formula	space group	case	theory	remark	result
a-In–Ga–Zn–O with cation ratio In:Ga:Zn = 1:2:1	-	O atom (neighbours Ga at 1.94 Å (which has 4 O), Ga at 2.12 Å (5 O), In at 2.15 Å (6 O), In at 2.30 Å (4 O); 2.18 Å from the defect) at an O vacancy with one H 3.5 Å away (charge -1; as H on metal; the missing O was bonded to 1 In and 2 Ga; the metals nearest to the vacant site are In at 1.5 Å, Ga at 1.7 Å, In at 2.6 Å, Ga at 2.9 Å and Ga at 3.2 Å)	HSE06 ΔSCF on r2SCAN geometries	not checked against measurements; a learned potential made the glass; metals trap two of the electrons, and in HSE06 such forms are almost never as stable as charge +1; without the cell's charged background, about 0.2 eV higher per unit of positive charge	ΔE_B(O 1s) with respect to the pristine-film O average -1.31 eV
Hf0.5Zr0.5O2 (polar orthorhombic Pca2₁) doped with Lu on 6.25% of the cation sublattice and charge-balanced by vacancies on 1.56% of O sites	-	(111) film, in-plane biaxial strain +2%, a single quasi-random Hf15Zr15Lu2O63 configuration, best (lowest) unconstrained path found for reversing P in 32 f.u.	DFT-LDA	not checked against measurements	energy barrier to polarisation reversal, ΔE_b 19.2 meV per formula unit
a-In–Ga–Zn–O with cation ratio In:Ga:Zn = 1:3:6	-	O atom (bonded to 1 Ga and 3 Zn at 1.85 to 2.45 Å), sample 8, generated by quenching, no defect introduced	r2SCAN meta-GGA	such values missed their lab check; a learned potential made the glass	nuclear quadrupole coupling constant C_Q of ¹⁷O 2.57 MHz; asymmetry parameter η of the electric field gradient tensor 0.81
HfH2(CH3O)2 + SiH4 → HfH3(CH3O) + SiH3OCH3 (gas-phase ligand exchange)	-	-	ωB97M-V//ωB97X-D3(BJ)	-	Eckart transmission coefficient for the highest-energy transition state at 100 °C 1; Eckart transmission coefficient for the highest-energy transition state at 200 °C 1; Eckart transmission coefficient for the highest-energy transition state at 300 °C 1; Eckart transmission coefficient for the highest-energy transition state at 400 °C 1
Sn-doped polar orthorhombic Hf0.5Zr0.5O2 (Pca2₁) with Sn on 6.25% of cation sites	-	(111) film, 0% biaxial strain, Hf15Zr15Sn2O64 SQS cell, homogeneous polarization switching via Pbcm with O crossing the cation planes	r2SCAN+rVV10	this method missed its lab check; real films switch at far lower fields	intrinsic coercive field from the maximum slope of the switching path, forward 15.1 MV/cm; ideal coercive field from the steepest point of the switching energy profile, backward 15.6 MV/cm
amorphous InZnO_x (In/Zn = 2/1)	-	In atom (bonded to 5 O; 3.56 Å from the defect) at an O vacancy (charge 0; the missing O was bonded to 3 In; nearest metals In at 1.7 Å, In at 2.1 Å, In at 3.4 Å, In at 3.6 Å and In at 3.8 Å)	r2SCAN meta-GGA	not checked against measurements; a learned potential made the glass; it may ionize in a larger cell; with the core hole its sign may differ	initial-state In 1s core-level shift (CLS) from the mean In binding energy in the defect-free film -0.32 eV; In 1s binding energy shift without final-state effects, relative to the same atom in the absence of the defect -0.06 eV
short-circuited WN(0001)/Pca2_1-ZrO2(001)/WN(0001) heterostructure with each electrode terminated by its W plane	-	8 cation layers thick, NiAs-type WN strained to match the film, abrupt interfaces, single domain, polarization referenced to cubic fluorite	RPBE on r2SCAN+rVV10 geometries	the same calculation in r2SCAN+rVV10 missed its lab check; the electrode is strained by up to 6.8%; includes any change in the interface's bonding	electron barrier change ΔΦ_n upon polarization switching (away from the electrode minus toward it) -0.22 eV
amorphous InGaO_x (In/Ga = 1/5)	-	O atom (bonded to 1 In and 2 Ga; 3.20 Å from the defect) at an O vacancy (charge +2; the missing O was bonded to 3 Ga; nearest metals Ga at 1.6 Å, Ga at 2.0 Å, Ga at 2.1 Å, In at 2.9 Å and Ga at 3.6 Å)	r2SCAN meta-GGA	such values missed their lab check; a learned potential made the glass	nuclear quadrupole coupling constant C_Q of ¹⁷O 4.96 MHz; asymmetry parameter η of the electric field gradient tensor 0.29
As vacancy near the interface of In0.5Al0.5As strained in-plane to the In0.5Ga0.5As(001) lattice	-	at a depth of 5.1 Å in the In0.5Al0.5As from interface 1, with 2 Al + 2 In as nearest neighbors	TASK	one site in one model; a metastable level in HSE06; the same calculation in HSE06 missed its lab check	(+1/0) charge transition level above the VBM of In0.5Ga0.5As 0.80 eV; (0/-1) charge transition level above the VBM of In0.5Ga0.5As 0.55 eV
bixbyite In2O3	Ia-3	Na on In's site, on the In site with 6 O neighbours at a mean 2.19 Å, net spin 1 μB at charge +1 and 0 μB at charge 0	DD-r2SCAN	the same atoms are lower as another defect	mass-weighted lattice relaxation ΔQ between the +1 and 0 charge states 3.06 amu^½ Å; maximum ionic displacement between the +1 and 0 charge states 0.19 angstrom
amorphous InGaZnO4 surface model (OH coverage = 6.9 nm⁻²)	-	band of the symmetric Ga-O stretch of OH bonded to Ga and W (mixed with the bend of OH bonded to Ga and W; one mode per cell) at the reacting site after the step O-WF5* + H2O → O-WF4(OH)* + HF (earlier: WF6 binds at O-H and loses F as HF), 1.2 nm² per periodic cell	DFT (PBEsol)	one small patch, and a learned potential made the glass; the product may have lower forms	average bond length for the stretching mode 1.967 angstrom
HfO2	Pca21	La on Hf's site next to Ta on Hf's site, charge -1, spin 1/2, about C1 symmetry	r2SCAN on HSE06 geometries	the electron may be partly the host's own	spin population summed over all Hf atoms 0.08 electrons; spin population summed over all La atoms 0.02 electrons; spin population summed over all O atoms 0.27 electrons; spin population summed over all Ta atoms 0.64 electrons
amorphous In-Ga-Zn oxide (In:Ga:Zn = 10:1:1)	-	In atom (bonded to 5 O; to 6 O without the defect; 2.88 Å from the defect) at an O vacancy (charge +2; the missing O was bonded to 3 In and 1 Ga; nearest metals Ga at 2.0 Å, In at 2.3 Å, In at 2.4 Å, In at 2.9 Å and In at 3.5 Å)	HSE06 on r2SCAN geometries	such values missed their lab check, which had only other elements; a learned potential made the glass; includes a lasting rearrangement of the glass	¹¹⁵In NMR quadrupolar coupling parameter C_Q 364 MHz
RuTi	Pm-3m	(110) surface plane, slab thickness 17.3 Å, 1×1 surface unit cell, geometry optimized, interplanar distance at the cut 2.17 Å, mixed Ru/Ti termination on both faces, uppermost Ti atom	r2SCAN meta-GGA	-	outward relaxation relative to the bulk-terminated position 0.00 angstrom; in-plane shift Δr_∥ from the bulk lattice site 0.00 angstrom; net Bader charge 1.22 e; minimum Ti-Ru distance 2.663 angstrom
gaseous PH2	-	name: phosphorus dihydride	binary-encounter-Bethe (BEB) theory on Hartree-Fock orbitals with an ωB97M-V threshold	this method missed its lab check	peak value of the total electron ionisation cross-section Q_ion 4.66 Å²
A-type lanthanum oxide	-	C atom occupying an O lattice site (C(O)), total magnetic moment 0 μB for q = +6 and 1 μB for q = +5, metastable configuration at q = +5	HSE06 hybrid DFT	it has rearranged away from the named sites; one charge is never the lowest (negative U); an unsure charge correction; one vibration describes it poorly; such barriers missed their lab check, and real ones can be far lower	Marcus barrier for electron capture in charge state +6 0.09 eV
pristine tungsten (110) substrate	-	surface W atom (bonded to 10 W, and to Cl of the adsorbate; level with the adsorbate-free surface's top heavy atom; one of 2 alike) beside the adsorbed product of the step TiCl4 → TiCl3* + Cl*, surface coverage 0.88 nm⁻²	r2SCAN ΔSCF on r2SCAN+rVV10 geometries	its lab check passed, but had no case like this; the product may have lower forms	W 4f7/2 binding energy (referenced to the Fermi level, calibrated to one measured line) 31.23 eV; W 4f7/2 BE shift from the substrate signal -0.16 eV; initial-state component of the W 4f7/2 binding energy shift with respect to the substrate line 0.03 eV; W 4f7/2 XPS shift due to final-state effects, measured from the substrate's own peak -0.19 eV
ruthenium	P63/mmc	interstitial Ar (Ar(i)) diffusion	r2SCAN+rVV10 on rescaled r2SCAN geometries	not checked against measurements; the small cell strains the interstitial, raising its energy; the small cell strains the saddle, raising its energy	activation energy for migration in the (001) plane neglecting zero-point energy 0.92 eV; ZPE-corrected (001) in-plane migration barrier (ZPE from r2SCAN) 0.90 eV
second transition state in the aqueous oxidation of the Si-Si bond of SiH(OH)2-SiH3 (a cluster model of silicon) by H2O2 with HCl	-	3 further explicit waters, etchant at 1 mol/L, its parts already together, multistep oxidation; at this point: Si-O forms, Si-Si breaks, O-O breaks and H transfer	B3LYP-D4/C-PCM	-	Si–Si(leaving group) distance 2.470 angstrom; imaginary frequency magnitude 468 cm⁻¹
a free-standing (110) film of 10 cation layers cut from rock salt (Fm-3m) GaN	-	2×2 cell, with 5 H2O taken up on each face per 50 Å² cell	r2SCAN+rVV10	not checked against measurements	magnitude of the in-plane relative cation–anion displacement in the middle of the slab 0.037 angstrom; magnitude of the out-of-plane cation off-centering relative to the anions at the slab center 0.000 angstrom
sapphire (alumina)	-	Fe at an interstitial site (Fe(i)), spin magnetic moments of 1 and 0 μB in charge states +3 and +2, respectively	r2SCAN meta-GGA	the spin is unsure; a lower electronic state was found; such values missed their lab check	reorganisation energy λ for q = +3, starting at the q = +2 equilibrium geometry 1.07 eV; Huang–Rhys factor S for relaxation in charge state +3 from the geometry of charge state +2 13; ħΩ (charge +3, +3/+2 configuration coordinate) 75 meV; reorganisation energy λ for q = +2, starting at the q = +3 equilibrium geometry 1.10 eV; Huang–Rhys factor S for relaxation in charge state +2 from the geometry of charge state +3 13; ħΩ (charge +2, +3/+2 configuration coordinate) 77 meV
amorphous GaZnO_x (Ga/Zn = 5/1)	-	Ga atom (bonded to 4 O; 3.82 Å from the defect) at an O vacancy holding two H (charge 0; as two H on metals; the missing O was bonded to 3 Ga; nearest metals Ga at 1.7 Å, Ga at 1.9 Å, Ga at 2.3 Å, Ga at 3.3 Å and Ga at 3.4 Å)	r2SCAN meta-GGA	such values missed their lab check; a learned potential made the glass	⁷¹Ga quadrupolar coupling constant C_Q 14.7 MHz; asymmetry parameter η of the electric field gradient tensor 0.46
a shorted capacitor of tetragonal (P42/nmc) HfO2 (100) between RuAl(110) electrodes	-	8 cation planes thick, clamped to the polar phase's lattice, pseudocubic indices, fourfold axis in the plane along the polar phase's long axis, CsCl-type RuAl strained to fit the film, abrupt single-domain model	LDA on r2SCAN+rVV10 geometries	not checked against measurements; the film's middle turned polar	excess energy over the otherwise identical capacitor with a polar film 14 meV per formula unit
YAl3N4	Cm	Ag atom occupying an Al lattice site (Ag(Al)), atomically ordered alloy, substitution at the 2a Wyckoff site, 4 neighbouring N atoms, average site–N distance 1.96 Å, atoms exchanged with the pure elements	HSE06 hybrid DFT	not checked against measurements	formation energy at the VBM for charge state -2 8.93 eV
amorphous Ga2O3	-	Ga atom (bonded to 4 O; 3.27 Å from the defect) at an O vacancy holding two H (charge +2; as one H on metal and a hydroxyl; the missing O was bonded to 3 Ga; nearest metals Ga at 1.8 Å, Ga at 1.9 Å, Ga at 2.3 Å, Ga at 3.0 Å and Ga at 3.7 Å)	r2SCAN meta-GGA	not checked against measurements; a learned potential made the glass; without the cell's charged background, about 0.2 eV higher per unit of positive charge; with the core hole its sign may differ	initial-state Ga 1s core-level shift (CLS) from the mean Ga binding energy in the defect-free film 0.56 eV; Ga 1s binding energy shift without final-state effects, relative to the same atom in the absence of the defect 0.13 eV
diamond cubic silicon	-	B–Au complex (B(Si)–Au(Si)), spin magnetic moments of 1 and 2 μB in charge states +1 and 0, respectively	HISS	the spin is unsure; from an extrapolated curve; such barriers missed their lab check, and real ones can be far lower	classical electron capture barrier at charge +1 from the configuration coordinate diagram 2.30 eV; classical activation energy for hole capture at charge 0, from the CC diagram 0.11 eV
homogeneous gas-phase protolytic reaction between Al(C2H5)2(CH3O) and CH3OH producing Al(C2H5)(CH3O)2 and C2H6	-	-	PW6B95-D3(BJ)//ωB97X-D3(BJ)	-	molar reaction enthalpy Δ_rH at T = 298 K -149.2 kJ mol⁻¹
reaction Ru(Me-amd)2(CO)2* → Ru(Me-amd)2(CO)* + CO* on Al-terminated RuAl(100) precovered with 14.9 Al per nm²	-	1.61 nm² cell, Me-amd: N,N'-dimethylacetamidinate	RPBE//rev-vdW-DF2	the surface itself rearranges; the saddle has no imaginary mode on a rigid slab; the layer is metastable; an earlier saddle may be higher; the reactant is unbound in this method, so this means little	activation energy from the adsorbed reactant 1.98 eV
β-Si3N4(0001) functionalized with 6.0 NH2 and 6.0 NH per square nanometer	-	reaction N-H* + Y(MeCp)3 → N-Y(MeCp)2* + MeCpH (first ligand exchange), A_cell = 1.50 nm²	HSE06-D3(BJ)//r2SCAN+rVV10	not checked against measurements	binding energy of the reactant to the surface (negative if bound) -1.16 eV; energy of the separated products relative to the separated reactants 0.39 eV; overall reaction energy at the most favourable site found (isolated reactants → isolated products) 0.15 eV; relative energy of the adsorbed product state before desorption (separated reactants = 0) -0.15 eV; volatile by-product desorption energy 0.54 eV
SiH2Cl2* dissociation to SiHCl2* + H* on the (100) face of Ni-terminated δ-Ni2Si, axes chosen so that b < a < c, carrying 5.7 Cl per nm²	-	slab cell with a surface area of 1.05 nm²	harmonic transition-state theory on optB88-vdW//rev-vdW-DF2	the same calculation in rev-vdW-DF2 missed its lab check on clean surfaces' barriers; the layer rearranges into a higher form than its reference, and a lower one may exist	log₁₀ of the forward rate constant k_f (s⁻¹) at 200 °C 9.9; log₁₀ of the forward rate constant k_f (s⁻¹) at 300 °C 10.4; log₁₀ of the forward rate constant k_f (s⁻¹) at 400 °C 10.9; log10 of the site-normalized backward rate constant in s⁻¹ at unit coverages, 300 °C 8.7
β-ZrF4(100) slab	-	ligand transfer F* + SiCl(CH3)3 → Cl* + SiF(CH3)3, which hands Cl to a top Zr atom (originally bonded to 6 F), 1.54 nm² slab cell	r2SCAN+rVV10	this method missed its lab check on barriers; a lower path may exist; a more strongly bound state lies off this path	effective activation energy E_a,eff (largest uphill climb from any state to a later one, desorption included) 1.00 eV
antipolar Pbca Hf0.5Zr0.5O2 (100) slab in vacuum (5 cation layers)	-	indices in the a, b, c = 10.0, 5.2, 5.1 Å setting, Hf/Zr alternating plane by plane, adsorbate-free	r2SCAN+rVV10	not checked against measurements; it may have no barrier to the lower form; only metastable	γ_surf (mean of both faces) 2.32 J/m²; energy with respect to the bulk monoclinic (P21/c) phase 789.1 meV per cation; ΔE above the lowest-energy configuration found for the same film 151 meV per cation; unsigned vacuum potential jump ΔV_vac between opposite faces 0.30 eV